Simulation summary

compound & symmetry & system & theory & remark & result \\
\hline
amorphous indium gallium zinc oxide with an atomic ratio of In:Ga:Zn = 2:1:2 & - & O atom (neighbours Zn at 2.01 Å (which has 4 O), In at 2.03 Å (4 O), In at 2.10 Å (5 O)), pristine, quenched model 6 & DFT (r2SCAN) & not checked against measurements; a learned potential made the glass & initial-state contribution to the O 1s binding energy shift from the average over O atoms in the defect-free film -0.35 eV \\
reaction SiF3-SiH(SiH3)2 + F⁻ (Si-Si cleavage, aqueous, Si cluster model) & - & extra explicit waters: 3, etchant: 1 M, mechanism: associative & ωB97M-V/C-PCM//B3LYP-D4 & this method missed its lab check & free energy of intermediate 1 (adduct) at 25 °C with respect to the separated reactants -28.5 kJ/mol; ΔG of TS2 vs. separated reactants (Si–O formation, 25 °C) -15.2 kJ/mol; Gibbs energy ΔG of the 2nd intermediate (addition complex) relative to the infinitely separated reactants at 25 °C -16.8 kJ/mol; ΔG_TS3 relative to the separated reactants, Si-Si cleavage, 25 °C 21.3 kJ/mol; free energy of the third intermediate, with the bond cleaved and a new group attached to the centre, with respect to the isolated reactants at 25 °C 3.8 kJ/mol; ΔG of the product complex vs. separated reactants (25 °C) -128.5 kJ/mol \\
HF-dosed hydroxylated m-ZrO2(001), 7.5 bridging OH/nm² before dosing and 7.5 HF/nm² adsorbed & - & removal of one surface atom as H2O(g), in-plane supercell area: 1.07 nm2 & rev-vdW-DF2//r2SCAN+rVV10 & not checked against measurements; a rebuilt layer, which a real surface needn't reach; an upper bound & E_removal (easiest site found, any ligands from the surface) 0.92 eV \\
low-density amorphous InGaZnO4 (4.75 g/cm³) & - & Ga atom (bonded to 4 O; 3.30 Å from the defect) at an O vacancy (charge +2; the missing O was bonded to 2 Ga and 2 Zn; nearest metals Ga at 1.7 Å, Zn at 2.1 Å, Ga at 2.5 Å, Zn at 2.7 Å and Ga at 3.1 Å) & DFT (r2SCAN) & such values missed their lab check; a learned potential made the glass; includes a lasting rearrangement of the glass & nuclear quadrupole coupling constant C_Q of ⁷¹Ga 26.4 MHz; quadrupolar asymmetry parameter η_Q 0.64 \\
CH2OH adsorbed on Ru(0001) already carrying 2.0 CH2CHCHCH2 adsorbates per square nanometre & - & periodic surface cell of 1.02 square nanometres & rev-vdW-DF2 & - & nearest surface Ru distance from adsorbate C 2.13 Å; nearest surface Ru distance from adsorbate H 1.99 Å; nearest surface Ru distance from adsorbate O 2.30 Å; longest carbon-hydrogen bond length in the adsorbate 1.15 Å; intra-adsorbate C–O bond length 1.48 Å; intra-adsorbate O–H bond length 0.98 Å \\
ZnTe & #216 & Zn vacancy (VZn), total magnetization (μB): 0 for q = 0, 1 for q = -1 & hybrid DFT (HSE06) & the spin is unsure; one vibration describes it poorly; from an extrapolated curve; such barriers missed their lab check, and real ones can be far lower & Marcus barrier for electron capture in charge state 0 0.14 eV; Marcus barrier for hole capture in charge state -1 0.16 eV \\
CH3O adsorbed on (111)-oriented rhodium after prior adsorption of 1.9 C₅H₅ groups per nm² & - & periodic surface cell of 1.57 square nanometres & rev-vdW-DF2 & this method missed its lab check on clean surfaces & ΔE_form with CH4, H2O and H2 gases as the energy reference 1.00 eV \\
CH3N(CH3)CHCH* → N(CH3)2* + C2H2* on Al-terminated NiAl(100) & - & - & rev-vdW-DF2 & this method missed its lab check & activation energy from the adsorbed reactant 0.60 eV \\
α-quartz SiO2 & - & Zr–N complex (ZrSi–NO), charge +2, spin 1/2, about C1 symmetry, nucleus: O with 2 Si at 1.58 to 1.64 Å, 2.75 Å from the atom with the most spin & DD-PBE0 on HSE06 geometries & - & ¹⁷O Fermi contact term -5.05 MHz; axial component of the ¹⁷O hyperfine tensor, (A∥ − A_iso)/2 -3.63 MHz; ¹⁷O NQCC -5.51 MHz; spin density integrated over the atom's Voronoi cell 0.018 electrons \\
α-AlF3(01-12) at the hexacoordinated surface site & - & reaction Al* + 3 F* + Hdmae(g) → Al vacancy + AlF2(dmae)(g) + HF(g) (dmae = 2-dimethylaminoethoxide) at a top Al atom (originally bonded to 6 F), in-plane supercell area: 1.92 nm2 & ωB97M-V//r2SCAN+rVV10 & r2SCAN+rVV10 missed its lab check on which materials etch & overall ΔE per removed atom 4.63 eV \\
ScBr3 + CH3 → ScBr2 + CH3Br (abstraction, gas phase) & - & - & r2SCAN-D4//ωB97X-D3(BJ) & the same calculation in ωB97M-V missed its lab check on transition metals' reaction enthalpies & ΔH_rxn at 298 K 172.1 kJ/mol \\
gas-phase ligand exchange Hf(N(CH3)2)4 + Al(CH3)2Cl → Hf(N(CH3)2)3Cl + Al(N(CH3)2)(CH3)2 & - & - & PBE0-D3(BJ)//ωB97X-D3(BJ) & not checked against measurements & ΔH_rxn at 298 K -41.3 kJ/mol \\